We ran DFT-PBEsol on NbHf2TiC4 (#12) and found that its density of states within about 0.2 eV of the Fermi energy is 0.235 states/eV per atom, its modulus of rigidity (Hill average) is 203.2 GPa, its VRH-averaged elastic modulus E is 487.6 GPa, its Poisson's ratio (Voigt–Reuss–Hill average) is 0.200, its longitudinal wave velocity of the polycrystalline aggregate is 7.361 km s⁻¹ and its vt (polycrystal) is 4.508 km s⁻¹. We ran DFT-PBE on the (100) SnNiCuAg surface (#31) (8.9 Å thick layer) and found that its density of states within about 0.2 eV of the Fermi energy is 0.491 states/eV per atom.